Within r2SCAN+rVV10, the etch step (*As)2(*AsF)GaF → the surface without it + GaF(g) (GaF leaving; once the site has reacted with 1 F2) on clean GaAs(110) surface (1.35 nm² cell) (remark: not checked against measurements; a spin crossing wasn't calculated; a structure isn't fully relaxed; it's only for a move to another site; the saddle may be that of another motion) is found to have an activation barrier of 2.51 eV and a reverse barrier (from the adsorbed products) of 0.96 eV.

The band of the symmetric N-C stretch of CH3 bonded to N (the lower in wavenumber of 2 such; one mode per cell) at the reacting site after the step Hf(NMe2)4 → Hf(NMe2)3* + NMe2* on bare AlN(10-10) (0.9 nm² cell) was studied in DFT (PBEsol) (remark: not checked against measurements; the product may have lower forms), where its infrared intensity (per cell, field normal to the surface) equals 2.3 km/mol.

N on O's site next to N on O's site in HfZrO4 (Pc) (polar orthorhombic phase, Hf and Zr in alternate (001) planes, charge +3, at a 3-fold site of O and a 4-fold site of O, C1 symmetry, local vibrational mode: the only one, mainly a stretch of N-N) was studied in PBEsol at r2SCAN's lattice (remark: its lab check passed, but had no case like this), where its harmonic wavenumber equals 1881 cm-1.

Within HSE06 (partly with r2SCAN force constants) + T-matrix and Boltzmann transport, a silicon dopant on an oxygen site (Si_O) in monoclinic Ga2O3 (threefold (two tetrahedral Ga neighbors) O site, neutral, Si relaxed off the site, 1e20 defects/cm³, averaged over directions) (remark: the same calculation in r2SCAN missed its lab check) is found to have a lattice thermal conductivity at 300 K (with only the defect's mass change) of 16.1 W/(m K) and a lattice thermal conductivity at 300 K (with only the defect's force-constant change) of 13.0 W/(m K).

A Ga atom (bonded to 5 O at 1.86 to 2.16 Å) in amorphous In-Ga-O with In:Ga = 1:2 (defect-free, quenched sample 3) was studied in r2SCAN meta-GGA (remark: such values missed their lab check; a learned potential made the glass), where its quadrupole coupling C_Q of ⁷¹Ga equals 12.9 MHz and its field-gradient asymmetry η equals 0.81.

Al0.75Sc0.25N in the rock salt phase with compensating vacancies on both sublattices, 2.08% of the cation sites and 2.08% of the N sites (stress-free, one quasi-random Al35Sc12N47 cell) was studied in r2SCAN meta-GGA (remark: the same calculation in r2SCAN+rVV10 missed its lab check), where its energy relative to the wurtzite phase equals 161.6 meV per formula unit.

Within r2SCAN+rVV10, Cl2 adsorbed on bare Ni(111) (coverage 1.20 per nm², reacted: split into 2 × Cl (on Ni), 1 Cl-Cl bond opened) is found to have a net Bader charge on the adsorbate's original atoms of -1.02 e, a work function change on adsorption of 0.05 eV and a magnitude of the adsorbate's Hirshfeld spin moment of 0.15 μB.

Within DD-r2SCAN, Ti on Cd's site in zinc-blende CdTe (F-43m) (in its lowest form at each charge) (remark: not checked against measurements) is found to have a relaxation volume (charge +1, Fermi level at the valence band top) of 0.0 Å³, a relaxation volume (charge +1, Fermi level at the conduction band bottom) of 13.4 Å³, a slope of the formation energy with tensile biaxial strain in the (001) plane (charge +1, Fermi level at the valence band top, minimum over orientations) of -4 meV/%, a slope of the formation energy with tensile biaxial strain in the (001) plane (charge +1, Fermi level at the valence band top, maximum over orientations) of 2 meV/%, a slope of the formation energy with tensile strain under uniaxial stress along [110] (charge +1, Fermi level at the valence band top, minimum over orientations) of -2 meV/% and a slope of the formation energy with tensile strain under uniaxial stress along [110] (charge +1, Fermi level at the valence band top, maximum over orientations) of 1 meV/%.

a Si vacancy with added 3 H near the interface of SiO2 on 4H-SiC(11-20) (2.3 Å into the 4H-SiC from interface 1) was studied in r2SCAN meta-GGA (remark: one site in one model; the defect moves or rebonds away from this site; its rebonding leaves an atom further out short of a bond; not checked against measurements), where its binding energy (positive if bound) relative to 3 free H atoms (Fermi level at the VBM of 4H-SiC) equals 9.05 eV and its binding energy (positive if bound) relative to 3 free H atoms (Fermi level at mid-gap of 4H-SiC) equals 11.26 eV.

the reaction CCHCHCHCO* → CCHCHCHC* + O* on Rh(100) was studied in rev-vdW-DF2 (remark: not checked against measurements), where its reaction energy (each species adsorbed separately) equals -0.11 eV.

Within r2SCAN with a full core hole, an O atom (neighbours Zn at 2.08 Å (which has 4 O), In at 2.18 Å (5 O), In at 2.20 Å (6 O), In at 2.35 Å (6 O)) in amorphous In-Zn-O with In:Zn = 5:1 (defect-free, quenched sample 2, 1 eV broadening, energy scale calibrated to ZnO's measured peak) (remark: not checked against measurements; a learned potential made the glass) is found to have a peak cross-section of the O K-edge absorption (1st of 2 peaks) of 0.85 Mb and a peak cross-section of the O K-edge absorption (2nd of 2 peaks) of 1.09 Mb.

RuCp2 adsorbed on amorphous Ta2O5 with 4.7 OH per nm² (coverage 0.79 per nm², intact) was studied in ωB97M-V//r2SCAN+rVV10 (remark: not checked against measurements; one small patch, and a learned potential made the glass; the surface is metastable, as it has a lower form), where its adsorption energy (negative if bound) equals -1.18 eV.

the gas-phase abstraction Al(CH3CH(CH3)O)(CH3)2 + H → Al(CH3CH(CH3)O)(CH2)(CH3) + H2 was studied in transition-state theory with Eckart tunneling on PW6B95-D3(BJ)//ωB97X-D3(BJ), where its log10 of the rate constant in cm³ molecule⁻¹ s⁻¹ (100 °C, high-pressure limit) equals -14.1, its log10 of the rate constant in cm³ molecule⁻¹ s⁻¹ (200 °C, high-pressure limit) equals -13.5, its log10 of the rate constant in cm³ molecule⁻¹ s⁻¹ (300 °C, high-pressure limit) equals -13.0 and its log10 of the rate constant in cm³ molecule⁻¹ s⁻¹ (400 °C, high-pressure limit) equals -12.7.

Within r2SCAN+rVV10, polar o-ZrO2 with 12.5% of the cations replaced by Ce ((001) film at +2% biaxial strain, one quasi-random Zr28Ce4O64 cell, uniform polarization reversal with oxygen crossing the cation planes, through Pbcm) (remark: this method missed its lab check; real films switch at far lower fields) is found to have an intrinsic coercive field from the path's steepest slope (forward) of 12.5 MV/cm and an intrinsic coercive field from the path's steepest slope (backward) of 12.4 MV/cm.

Vanadium (V, which isn't a vacancy) on Al's site in rhombohedral LaAlO3 (R-3c) (net spin 1 μB at charge +1 and 2 μB at charge 0) was studied in HISS (remark: this method missed its lab check), where its transition level above valence band (+1/0) equals 2.90 eV and its transition level below conduction band (+1/0) equals 3.26 eV.

Within r2SCAN+rVV10, the reaction La-O + NH3 → La-NH2 + H-O of one molecule with one La-O bond in glassy La2O3 (at one 2.34 Å bond picked as typical, with the attacked La bonded to 7 O, and the leaving O to 4 La at angles of 96°, 102° and 102° to the bond) (remark: this method missed its lab check on reaction energies; a learned potential made the glass; other bonds change too; the search is unsure in glasses with a metal; the attacked bond doesn't fully break) is found to have a free energy of reaction (each gas at 1 bar, 25 °C) of 0.53 eV, a free energy of reaction (each gas at 1 bar, 400 °C) of 1.14 eV and a free energy of reaction (each gas at 1 bar, 900 °C) of 1.90 eV.

A magnesium dopant on an aluminum site next to an yttrium dopant on an aluminum site (Mg_Al–Y_Al) in α-Al2O3 (in its lowest form at each charge) was studied in HSE06 hybrid DFT (remark: not checked against measurements), where its change in formation energy at a hydrostatic volume change of -1.5% (charge -1, Fermi level at the valence band top) equals 444 meV, its change in formation energy at a hydrostatic volume change of +1.5% (charge -1, Fermi level at the valence band top) equals -437 meV, its change in formation energy at -2% biaxial strain in the (001) plane (charge -1, Fermi level at the valence band top) equals 1024 meV, its change in formation energy at +2% biaxial strain in the (001) plane (charge -1, Fermi level at the valence band top) equals -1212 meV, its change in formation energy at -1% strain under uniaxial stress along [100] in the most favourable orientation (charge -1, Fermi level at the valence band top) equals 160 meV and its change in formation energy at +1% strain under uniaxial stress along [100] in the most favourable orientation (charge -1, Fermi level at the valence band top) equals -233 meV.

an O vacancy with added N near the interface of monoclinic HfO2(001) on amorphous SiO2 (2.5 Å into the monoclinic HfO2 from interface 1) was studied in HSE06 hybrid DFT (remark: one site in one model; shallow levels aren't counted; includes a wider rearrangement of the stack; a more oxidized form may be more stable), where its stable charge with the Fermi level at the VBM of monoclinic HfO2 equals 5 e and its stable charge with the Fermi level at the CBM of monoclinic HfO2 equals -1 e.

Within rev-vdW-DF2, H2 adsorbed on (110)-oriented, Al/Co-terminated CoAl after prior adsorption of 3.3 I atoms per nm² (0.91 nm² cell) (remark: an adsorbed state may be short-lived; only a state on top of the layer, and a chemisorbed one may have been missed; it may split as it lands) is found to have a net Bader charge on the adsorbate of -0.02 e, a work function change on adsorption of -0.01 eV and a highest harmonic wavenumber of the adsorbate of 4259 cm-1.

Within harmonic transition-state theory on rev-vdW-DF2, the reaction Ni(CH2CHCH2)(Cp)* → Ni(CH2CHCH2)* + (Cp)* on Ni-terminated δ-Ni2Si(100) (axes b < a < c) precovered with 5.7 CH3 per nm² (1.05 nm² cell) (remark: this method missed its lab check on clean surfaces' barriers; the layer rearranges into a higher form than its reference, and a lower one may exist; no saddle, and the path may rise further; may be too fast, as any rise to the separated fragments isn't counted) is found to have a log10 of the forward rate constant in s⁻¹ (200 °C) of 4.9, a log10 of the forward rate constant in s⁻¹ (300 °C) of 6.2 and a log10 of the forward rate constant in s⁻¹ (400 °C) of 7.2.

Within r2SCAN on r2SCAN+rVV10 geometries, a C atom (in a molecule with no bond to the surface; bonded to 2 H and 2 C; 2.4 Å above the adsorbate-free surface's top heavy atom) of intact adsorbed Ru(EtCp)2 on a-Si3N4 surface at coverages of 4.3 nm⁻² for NH2 and 4.3 nm⁻² for NH (coverage 0.86 per nm²) (remark: one small patch, and a learned potential made the glass; the surface is metastable, as it has a lower form) is found to have a Bader charge of C (ground state) of 0.10 e, a Bader charge of C (with the core hole, counting its charge) of -1.10 e and an adsorbate's gain of Bader electrons with the core hole (which overstates the charge transfer) of 0.06.

Within r2SCAN meta-GGA, a Zn atom (neighbours O at 1.95, 1.96 and 1.98 Å; nearest metal Zn at 2.64 Å; 2.03 Å from the defect) at an O vacancy holding one H (charge 0; as H on metal; the missing O was bonded to 1 In and 3 Zn; nearest metals Zn at 2.0 Å, Zn at 2.3 Å, Zn at 2.3 Å, In at 2.4 Å and Zn at 2.7 Å) in amorphous In-Zn-O with In:Zn = 1:2 (remark: a learned potential made the glass; it may ionize in a larger cell; this form is never the stable one in HSE06) is found to have a net s spin on the atom (in its PAW sphere) of 0.048 electrons, a net p spin on the atom (in its PAW sphere) of 0.049 electrons and a net d spin on the atom (in its PAW sphere) of 0.012 electrons.

Within r2SCAN + T-matrix and Boltzmann transport, W on In's site in zinc-blende InAs (F-43m) (charge +1, 2 unpaired electrons, no free-carrier scattering, 1e20 defects/cm³) (remark: this method missed its lab check on dopants that give free carriers; the defect's scattering is probably a little low; leaves out scattering by the defect's spin or reorientation; the host's gap nearly or wholly closes in this functional) is found to have a lattice thermal conductivity at 300 K (free paths limited by boundaries to 20 nm) of 2.86 W/(m K), a lattice thermal conductivity at 300 K (free paths limited by boundaries to 100 nm) of 6.07 W/(m K) and a lattice thermal conductivity at 300 K (free paths limited by boundaries to 1000 nm) of 12.0 W/(m K).

Within r2SCAN+rVV10, a shorted FeCAP made of (001)-oriented Pca21 Hf0.5Zr0.5O2 and (111)-oriented, tantalum-terminated TaN electrodes (8 cation planes thick, ordered alloy, rock-salt TaN strained to fit the film, abrupt single-domain model, polarization counted from cubic fluorite, with 1/2 O removed for each outermost cation at its top interface, polarized away from the top interface, planes counted from the interface that the polarization points away from) (remark: not checked against measurements; an electrode reconstructed) is found to have a density of states at the Fermi level in cation plane 7 of 0.0080 per eV per cation and a density of states at the Fermi level in cation plane 8 of 0.19 per eV per cation.

Within PBEsol on rescaled r2SCAN geometries, a free-standing (100) nanofilm (thickness 1.8 nm) of HfN (Fm-3m) (8 atomic layers, 300 K, current along [001]) (remark: not checked against measurements) is found to have a ballistic conductance per width of 21.3 G₀/nm, a ballistic conductance per cross-sectional area of 0.919 ×10¹⁵ S/m², a ratio to the bulk's ballistic conductance per area of 0.853 and a ratio to the bulk's conductivity (at the same constant relaxation time) of 0.758.

A ruthenium interstitial defect (Ru_i) in bixbyite O3Y2 (in the lowest form on its migration path) was studied in DFT (PBEsol) (remark: not checked against measurements), where its relaxation volume (charge +2, Fermi level at the valence band top) equals 6.6 Å³ and its relaxation volume (charge +2, Fermi level at the conduction band bottom) equals 14.8 Å³.

B2Zr (P6/mmm) (AlB2-type structure, in tension along [2-1-10], other stresses relaxed) was studied in r2SCAN meta-GGA (remark: not checked against measurements; in r2SCAN an instability sets in before the peak), where its engineering tensile strain at the peak stress equals 25 %.

a free-standing ZrO2 slab (parent phase: monoclinic P21/c, orientation: (-111), cation layers: 6) (bare, doped with 1 Nb for Zr and 1 N for O per 44 Å² cell, dopants in the outermost cation layer) was studied in one-shot HSE06 on r2SCAN+rVV10 orbitals and geometries (remark: the same calculation in r2SCAN+rVV10 missed its lab check), where its segregation energy from the film's middle (negative if favorable) equals -0.497 eV per Nb.

polar orthorhombic (Pca21) ZrO2 (clamped to the polar phase's (101) plane at -2% biaxial strain, in its own lowest orientation) was studied in DFT-LDA (remark: not checked against measurements), where its energy relative to the polar Pca21 film equals 0.0 meV per formula unit.

The band of the symmetric Mo-O stretch of O bonded to Cu and Mo (one mode per cell) at the reacting site after the step MoO2Cl2 → MoO2Cl* + Cl* on clean Cu(111) (0.9 nm² cell) was studied in DFT (PBEsol) (remark: the product may have lower forms), where its mean length of the stretching bonds equals 1.735 Å.

Within LC-ωPBE-D3(BJ)/SMD//B3LYP-D4, the oxidation reaction between H2O2(aq) and the silicon-carbon bond of Si(OH)F2-CH3 (cluster representation of a low-permittivity organosilicate) (3 further explicit waters, etchant at 1 mol/L, multistep oxidation) (remark: this method missed its lab check; in ωB97M-V/SMD it lies below a neighboring minimum, so is no barrier from that side) is found to have a Gibbs energy of the first transition state relative to the separated reactants (Si-O forms and H transfer, 25 °C) of 51.6 kJ/mol.

the reaction in water in which H2O2 oxidizes the Si–H bond of SiH(SiH3)F–H (a molecular model of silicon) (3 further explicit waters, etchant at 1 mol/L, multistep oxidation) was studied in r2SCAN-D4/SMD//B3LYP-D4 (remark: this method missed its lab check), where its Gibbs energy barrier at 25 °C (largest rise from the reactants or any minimum reached first) equals 51.3 kJ/mol and its log10 of the Eyring rate per bond in s⁻¹ (25 °C, 1 mol/L of etchant) equals 3.8.